{"compound": "a-InGaZnO4 (cooling rate 270 K/ps)", "system": "Ga atom (bonded to 4 O at 1.78 to 1.92 Å), defect-free, quenched sample 1", "method": "r2SCAN with semicore states", "remark": "such values missed their lab check; a learned potential made the glass; the sign means little, as η is near 1", "quadrupole interaction constant C_Q of the ⁷¹Ga nucleus [MHz]": -19.6}